Computed values

| compound | symmetry | system | functional | remark | result |
|---|---|---|---|---|---|
| ionizing electron–Si(SiH3)F2 collision producing SiF2 + SiH3⁺ + 2e in the gas phase | - | - | CCSD(T)//ωB97X-D3(BJ) | not checked against measurements | thermochemical threshold energy at 0 K 9.24 eV |
| Ru(10-10) with one Ru atom 0.7 Å below the surface replaced by I | - | I relaxes off the site | rev-vdW-DF2 | - | height of I above the clean surface's top atoms 1.19 Å; displacement of I from the lattice site 1.87 Å; distance from I to the nearest Ru 2.81 Å; Bader charge of I -0.13 e; largest displacement of a host atom 0.05 Å |
| bis(bis(trimethylsilyl)amido)germanium adsorbed on α-cristobalite SiO2(101) with 4.9 single silanols per nm² | - | coverage 0.61 per nm², intact | r2SCAN+rVV10 | - | net Bader charge on the adsorbate 0.08 e; vacuum level shift on adsorption -0.33 eV |
| Ca–Mo pair (neutral atoms, isolated) | - | lowest electronic state found, head-on collision, by centre-of-mass energy | scalar-relativistic r2SCAN | not checked against measurements | distance of closest approach (at 1 eV) 2.108 Å; distance of closest approach (at 3 eV) 1.824 Å; distance of closest approach (at 10 eV) 1.555 Å; distance of closest approach (at 30 eV) 1.319 Å; distance of closest approach (at 100 eV) 1.041 Å; distance of closest approach (at 300 eV) 0.807 Å |
| Mo adatom at a close-packed step on Mo(110) with W at alternate step-edge sites | - | - | transition-state theory on RPBE with r2SCAN+rVV10's prefactor | the same calculation in r2SCAN+rVV10 missed its lab check on barriers; the added element's arrangement is assumed | rate per path of hopping along the step's foot (25 °C) 3.7 s⁻¹; rate per path of hopping along the step's foot (100 °C) 940 s⁻¹; rate per path of hopping along the step's foot (250 °C) 510000 s⁻¹; rate per path of hopping along the step's foot (400 °C) 1.7e+07 s⁻¹ |
| splitting of a free BH2Br molecule into neutral BHBr and H fragments | - | - | B2GP-PLYP-D3(BJ)//ωB97X-D3(BJ) | not checked against measurements | bond dissociation energy at 0 K 4.36 eV |
| (11-20) 180° domain wall in wurtzite BeO | - | the armchair inversion boundary, at -2% biaxial strain across the polar axis | r2SCAN+rVV10 | not checked against measurements | wall energy 287.7 mJ/m²; barrier for the whole wall to move one step 336.3 mJ/m²; field that removes the barrier for the whole wall to move at 0 K 36 MV/cm; change in polarization across the wall 261.2 μC/cm² |
| In-Ga-Zn oxide (amorphous, 3:2:1 metal atomic ratio) | - | O atom (bonded to 1 In and 2 Ga; 2.86 Å from the defect) at an O vacancy (charge 0; the missing O was bonded to 2 In and 1 Ga; nearest metals In at 1.8 Å, In at 2.3 Å, Ga at 2.6 Å, Ga at 3.0 Å and Ga at 3.3 Å) | HSE06 on r2SCAN geometries | such values missed their lab check; a learned potential made the glass; it may ionize in a larger cell | quadrupole coupling C_Q of ¹⁷O 6.06 MHz |
| In-Ga-Zn oxide (amorphous, 5:1:3 metal atomic ratio) | - | O atom (bonded to 2 In and 2 Zn at 1.96 to 2.18 Å), defect-free, quenched sample 1 | r2SCAN meta-GGA | such values missed their lab check; a learned potential made the glass | quadrupole coupling C_Q of ¹⁷O -2.40 MHz; field-gradient asymmetry η 0.82 |
| V_O in amorphous In-Ga-O (In:Ga = 1:5 at. ratio) | - | 180-atom sample no. 6 | DD-PBE0 | a learned potential made the glass; not checked against measurements; corrected for the glass's own relaxation | transition level below conduction band (+2/0, between each charge's most stable site) 0.70 eV |
| 4H-carborundum | P6_3mc, no. 186 | substitutional chromium impurity at the carbon site (Cr(C)), on the 2a site with 4 Si neighbours at a mean 1.89 Å, with the pure elements as reservoirs | HSE06 hybrid DFT | a hybrid suits this metal reservoir poorly; not checked against measurements | formation energy with Fermi level in mid gap 6.37 eV; most stable charge with Fermi level in mid gap 1 e; formation energy with Fermi level at valence band top (charge +3) 3.87 eV; formation energy with Fermi level at valence band top (charge +2) 4.13 eV; formation energy with Fermi level at valence band top (charge +1) 4.80 eV; formation energy with Fermi level at valence band top (charge 0) 6.97 eV |
| Zn_i in amorphous Ta4N5 | - | relaxed from the largest voids, mean over sites | PBEsol on r2SCAN geometries | not checked against measurements; a learned potential made the glass; the glass settled further at some sites | solution energy (against bulk Zn) 0.86 eV |
| rutile TiO2 codoped with 2 Mg_Ti and 4 Ta_Ti per 12 f.u. | - | lowest arrangement found, stress-free, space group Cmmm, the ideal rutile cell's axes a ≤ b | PBEsol on r2SCAN+rVV10 geometries | this method missed its lab check | optical permittivity along a 6.10; optical permittivity along b 6.10; optical permittivity along c 6.69 |
| H2S adsorbed on bare Ir(111) | - | coverage 0.98 per nm², intact | r2SCAN+rVV10 | at best metastable, as a reacted form is lower in r2SCAN+rVV10 | deformation energy of the surface 0.10 eV; deformation energy of the adsorbate 0.01 eV; interaction energy of the deformed adsorbate and surface -1.33 eV; nonlocal dispersion term of the adsorption energy -0.25 eV; zero-point energy change on adsorption 0.09 eV; highest harmonic wavenumber of the adsorbate 2554 cm-1 |
| am-InGaZnO4 | - | Ga atom (neighbours O at 1.82, 1.87 and 1.91 Å; H at 1.57 Å; nearest metal In at 2.91 Å; 1.57 Å from the defect) at interstitial H (charge -1; as H on metal; nearest metals Ga at 1.6 Å, In at 2.1 Å, In at 2.7 Å, Zn at 3.3 Å and In at 3.4 Å) | r2SCAN meta-GGA | such values missed their lab check; a learned potential made the glass; usually not the lowest form at this charge | quadrupole coupling C_Q of ⁷¹Ga 21.7 MHz; field-gradient asymmetry η 0.54 |
| aqueous wet-etch step in which water breaks the Ge-H bond of the germanium model cluster Ge(GeH3)(OH)2-H | - | 3 further explicit waters, in pure water, associative path | ωB97M-V/SMD//B3LYP-D4 | this method missed its lab check; ωB97M-V's barriers for Ge and SiGe are far above those from measured etch rates | gas-phase electronic part of the Gibbs energy barrier at 25 °C 79.3 kJ/mol; continuum solvation part of the Gibbs energy barrier at 25 °C 27.1 kJ/mol; zero-point part of the Gibbs energy barrier at 25 °C -5.4 kJ/mol; thermal enthalpy part of the Gibbs energy barrier at 25 °C -2.8 kJ/mol; entropic (-TΔS) part of the Gibbs energy barrier at 25 °C 49.9 kJ/mol |
| B–Mg pair (neutral atoms, isolated) | - | lowest electronic state found, head-on collision, by centre-of-mass energy | scalar-relativistic MP2 | not checked against measurements | distance of closest approach (at 1 eV) 1.801 Å; distance of closest approach (at 3 eV) 1.565 Å; distance of closest approach (at 10 eV) 1.260 Å; distance of closest approach (at 30 eV) 0.918 Å; distance of closest approach (at 100 eV) 0.625 Å; distance of closest approach (at 300 eV) 0.4296 Å |
| a 6-atom Sn cluster on Si(111), with one H on each top Si atom | - | unreacted with the surface | r2SCAN+rVV10 | this method missed its lab check; the flat form isn't level | energy of the heaped or upright form less the flat-lying form -1.45 eV |
| bare TiN(100) versus amorphous Al2O3 with 7.2 OH per nm² | - | initial uptake of MoOCl4 after the inhibitor butanal (100 Pa; a layer with a one-molecule gap in each cell wherever it stays), precursor at 10 Pa | transition-state theory on r2SCAN+rVV10 (no better than guessing on published processes) | this method missed its lab check on sticking probabilities; first steps on ideal surfaces, not a film's selectivity; one patch of a glass that a learned potential made; the slab has a lower form; this approach missed its lab check on selectivity; uptake on Al2O3 is rough; uptake on TiN(100) is rough | log10 of the uptake rate on TiN(100) over that on Al2O3 (250 °C) 0.0; log10 of the uptake rate on TiN(100) over that on Al2O3 (400 °C) 0.0; log10 of the uptake rate on TiN(100) over that on Al2O3 (550 °C) -0.5 |
| dissociation of adsorbed SiBr2Cl into SiBrCl* and Br* on Si-terminated t-MoSi2(112) (tetragonal) | - | - | r2SCAN+rVV10//rev-vdW-DF2 | not checked against measurements | reaction energy (each species adsorbed separately) -0.42 eV |
| chlorine-terminated Si(001)-2×1 surface | - | reaction SiCl2(g) + Cl* → SiCl3* (insertion in a surface bond) at a surface Ge atom next to Si, 2.36 nm² cell | transition-state theory on HSE06-D3(BJ)//r2SCAN+rVV10 | not checked against measurements | log10 of the rate constant of crossing the barrier in s⁻¹ (from the adsorbed state, 800 °C) 10.7; log10 of the rate constant of crossing the barrier in s⁻¹ (from the adsorbed state, 1000 °C) 10.9 |
| aqueous species MoO3(H3SiO4)2(H2O)²⁻ | - | octahedral, singlet, ligand bound by 2 O, protonated at O ×6; ligand, in any protonation state: silicate | B3LYP-D4/C-PCM with 12 explicit outer waters | - | mean bond length from Mo to the ligand's O 2.118 Å; mean bond length from Mo to oxo 1.760 Å; mean bond length from Mo to water 2.492 Å; number of hydrogen bonds donated to the outer waters 4; number of hydrogen bonds accepted from the outer waters 8 |
| fragmentation of vapor-phase CHF2OCH3 on electron capture into a structurally rearranged CH3OCHF⁻ ion and a neutral fluorine atom | - | parent molecule: difluoromethyl methyl ether | ωB97M-V//ωB97X-D3(BJ) | not checked against measurements | thermochemical threshold energy at 0 K 2.35 eV |
| pristine W(110) compared with an amorphous Si3N4 surface carrying 4.3 NH2 and 4.3 NH groups per nm² | - | initial uptake of HfCl4 after the inhibitor 3-hexyne (100 Pa; a full layer wherever it stays), precursor at 10 Pa | transition-state theory on optB88-vdW//r2SCAN+rVV10 (no better than guessing on published processes) | r2SCAN+rVV10 missed its lab check on sticking probabilities; first steps on ideal surfaces, not a film's selectivity; one patch of a glass that a learned potential made; the limits are for a further step that takes 1 s or no time; the slab has a lower form; this approach missed its lab check on selectivity; uptake on Si3N4 may be too high; uptake on W(110) may be too low | lower limit of log10 of the uptake rate on W(110) over that on Si3N4 (150 °C) -28.8; lower limit of log10 of the uptake rate on W(110) over that on Si3N4 (250 °C) -26.7; lower limit of log10 of the uptake rate on W(110) over that on Si3N4 (350 °C) -25.2; upper limit of log10 of the uptake rate on W(110) over that on Si3N4 (150 °C) -19.6; upper limit of log10 of the uptake rate on W(110) over that on Si3N4 (250 °C) -16.9; upper limit of log10 of the uptake rate on W(110) over that on Si3N4 (350 °C) -15.0 |
| a-GaZnO (Ga:Zn = 5:1) | - | O atom (bonded to 2 Ga and 1 Zn; 2.33 Å from the defect) at interstitial H (charge -1; as a hydroxyl; nearest metals Ga at 2.3 Å, Zn at 2.4 Å, Ga at 2.5 Å, Ga at 2.6 Å and Ga at 2.7 Å) | r2SCAN meta-GGA | such values missed their lab check; a learned potential made the glass; metals trap two of the electrons, and in HSE06 such forms are almost never as stable as charge +1; includes a lasting rearrangement of the glass | quadrupole coupling C_Q of ¹⁷O 5.98 MHz; field-gradient asymmetry η 0.42 |
| amorphous HfO2 with 6.7×10¹⁴ OH/cm² | - | reaction O-H* + HfCp2Cl2 → O-Hf(C5H5)2Cl* + HCl (HfCp2Cl2 = dichlorobis(cyclopentadienyl)hafnium) at a full inhibitor layer of acetylacetone (enol) (bound by Hacac + OH* → C5H7O2* + H2O; 3.3 per nm²), 1.19 nm² cell, gas at 10 Pa | transition-state theory on optB88-vdW//r2SCAN+rVV10 | not checked against measurements; from a constrained structure, not a true saddle; one patch of a glass that a learned potential made; the final products' energy is unknown; with estimated vibrations | log10 of the net rate per site in s⁻¹, ignoring competing reactions (150 °C) -32.5; log10 of the net rate per site in s⁻¹, ignoring competing reactions (250 °C) -26.4; log10 of the net rate per site in s⁻¹, ignoring competing reactions (350 °C) -22.2 |
| SiO2/4H-SiC stack with (0001) and (000-1) interfaces (model 3) | - | Si atom (bonded to 4 C at 1.85 to 1.90 Å; 1.8 Å from the defect's centre; 1.3 Å into the 4H-SiC from the interface at the C face (000-1) of 4H-SiC) at a C dangling bond (backed by three Si) (charge 0; spin moment 1 μB; 0.9 Å into the 4H-SiC from the interface at the C face (000-1) of 4H-SiC) in a stack | r2SCAN ΔSCF on HSE06 geometries | atoms' shifts narrowly missed their lab check; one small model of the interface; the mean of any spin-split line; the frozen core made Si's shifts 12% too large in test molecules | core-level Si 2p binding-energy shift (relative to the same atom without the defect) -0.08 eV |
| Si–N bond cleavage in the silicon nitride cluster model Si(OH)3-N(SiH3)2 by HF with H3PO4 in aqueous solution | - | 3 further explicit waters, etchant at 1 mol/L, its parts already together, an alternative to the lowest path found, associative path | ωB97M-V/C-PCM//B3LYP-D4 | this method missed its lab check; ωB97M-V's Si-N barriers are far below those from measured etch rates | Gibbs energy barrier at 25 °C (largest rise from the reactants or any minimum reached first) 66.8 kJ/mol |
| dangling bond on a Ga atom back-bonded to two As and one O, near the interface between Al2O3 and In0.5Ga0.5As(001) terminated by cations | - | 0.4 Å into the In0.5Ga0.5As from interface 1, the upper cation-terminated (001) face of In0.5Ga0.5As against Al2O3, Fermi level at the VBM of In0.5Ga0.5As, against H2 molecules | HISS | one site in one model; not checked against measurements | formation energy from the H-passivated site (charge +1) -0.10 eV; formation energy from the H-passivated site (charge 0) 0.91 eV; formation energy from the H-passivated site (charge -1) 2.08 eV |
| O vacancy in the vicinity of the a-InGaZnO4/a-Al2O3 interface | - | 3.2 Å into the amorphous Al2O3 from interface 1, at a site bonded to 4 Al, Fermi level at the VBM of amorphous InGaZnO4, against O2 molecules | HSE06 hybrid DFT | one site in one model; the defect moves or rebonds away from this site; a lower structure may be missing; not checked against measurements | formation energy (charge +2) -1.06 eV |
| Zr–Pd pair (neutral atoms, isolated) | - | lowest electronic state found, relative to the separate atoms | scalar-relativistic ωB97M-V | not checked against measurements | interaction energy (0.3 Å apart) 10879.5 eV; interaction energy (0.35 Å apart) 7438.9 eV; interaction energy (0.4 Å apart) 5222.3 eV; interaction energy (0.45 Å apart) 3672.8 eV; interaction energy (0.5 Å apart) 2665.8 eV; interaction energy (0.6 Å apart) 1516.3 eV |
| splitting of a free CClBrI molecule into neutral CClI and Br fragments | - | - | CCSD(T)//ωB97X-D3(BJ) | not checked against measurements | bond dissociation energy at 0 K 2.26 eV |